Calculated properties

r2SCAN+rVV10 predicts that Bi3Sb3F22 (P1) has a self-trapping energy of the electron polaron of 1.79 eV, an electron polaron level depth (E_CBM − ε_pol) of 3.54 eV and a self-trapping energy of a metal- or metalloid-centered electron polaron of 1.79 eV. DFT-r2SCAN predicts that TaVO5 (Pnma) has a self-trapping energy of the electron polaron of 0.19 eV and an electron polaron level depth (E_CBM − ε_pol) of 1.09 eV. DFT-r2SCAN gives Pb3Hf2O10 (P21/c) (remark: no self-trapped carrier was found) a self-trapping energy of the electron polaron of 0.00 eV. DFT-r2SCAN predicts that LaTa7O19 (lanthanum heptatantalate) (P-6c2) has a self-trapping energy of the electron polaron of 0.18 eV, an electron polaron level depth (E_CBM − ε_pol) of 0.54 eV and a Ta-centered electron polaron level depth of 0.54 eV. DFT-r2SCAN predicts that La2TeO6 (lanthanum orthotellurate) (P321) has a self-trapping energy of the electron polaron of 1.34 eV, an electron polaron level depth (E_CBM − ε_pol) of 2.83 eV and a self-trapping energy of a metal- or metalloid-centered electron polaron of 1.34 eV. DFT-r2SCAN predicts that SrY4Si3O13 (P63) has a self-trapping energy of the electron polaron of 0.73 eV, an electron polaron level depth (E_CBM − ε_pol) of 2.77 eV and an Y-centered electron polaron level depth of 2.77 eV. DFT-r2SCAN gives Rb2TiO3 (rubidium metatitanate) (Cmce) a self-trapping energy of the electron polaron of 0.60 eV, an electron polaron level depth (E_CBM − ε_pol) of 1.66 eV and a Ti-centered electron polaron level depth of 1.66 eV. DFT-r2SCAN gives Tl2WO6 (Aea2) (remark: no self-trapped carrier was found) a self-trapping energy of the electron polaron of 0.00 eV. DFT-r2SCAN gives SnV4O12 (R-3) a self-trapping energy of the electron polaron of 0.51 eV, an electron polaron level depth (E_CBM − ε_pol) of 1.10 eV and a V-centered electron polaron level depth of 1.10 eV. DFT-r2SCAN predicts that CaZnMoO5 (C2/m) has a self-trapping energy of the electron polaron of 1.03 eV, an electron polaron level depth (E_CBM − ε_pol) of 2.15 eV and a self-trapping energy of a metal- or metalloid-centered electron polaron of 1.03 eV. DFT-r2SCAN gives TaNb2O7F (Pmmn) (remark: no self-trapped carrier was found) a self-trapping energy of the electron polaron of 0.00 eV. DFT-r2SCAN predicts that AgPb2Nb3O10 (I41/amd) has a self-trapping energy of the electron polaron of 0.22 eV and an electron polaron level depth (E_CBM − ε_pol) of 0.67 eV. DFT-r2SCAN predicts that Sn5V6O24 (P1) has a self-trapping energy of the electron polaron of 0.88 eV, an electron polaron level depth (E_CBM − ε_pol) of 1.96 eV and a V-centered electron polaron level depth of 1.96 eV. DFT-r2SCAN predicts that Ag2ZnSiO4 (Pc) (remark: no self-trapped carrier was found) has a self-trapping energy of the electron polaron of 0.00 eV. DFT-r2SCAN gives Ba2InNbO6 (barium indium niobate) (Fm-3m) a self-trapping energy of the electron polaron of 0.54 eV and an electron polaron level depth (E_CBM − ε_pol) of 1.41 eV. DFT-r2SCAN gives CsScW2O8 (P-3m1) a self-trapping energy of the electron polaron of 0.44 eV, an electron polaron level depth (E_CBM − ε_pol) of 2.00 eV and a W-centered electron polaron level depth of 2.00 eV.